Simulation summary

We ran r2SCAN+rVV10 on CsCuZrBr6 [C2, monoclinic] and found that its formation energy is -1.4 eV atom⁻¹.
We ran r2SCAN meta-GGA on ScTi4Fe5 [P4/mmm, tetragonal] and found that its formation energy is -0.2 eV atom⁻¹.
When Eu6TeO12 [R-3] is calculated with r2SCAN meta-GGA, the formation energy is -2.8 eV atom⁻¹.
We ran r2SCAN meta-GGA on V3Ir2Pt [Imma] and found that its formation energy is -0.6 eV atom⁻¹.
When Fe6Ge5 [C2/m, monoclinic] is calculated with r2SCAN meta-GGA, the formation energy is 0.0 eV atom⁻¹.
We ran r2SCAN meta-GGA on SrMgSF2 [P4mm, tetragonal] and found that its formation energy is -3.2 eV atom⁻¹.
When BaPdP2O7 [Pnma, orthorhombic] is calculated with r2SCAN meta-GGA, the formation energy is -2.4 eV atom⁻¹.
We ran r2SCAN meta-GGA on YBi2NpO8 [Cmmm, orthorhombic] and found that its formation energy is -2.3 eV atom⁻¹.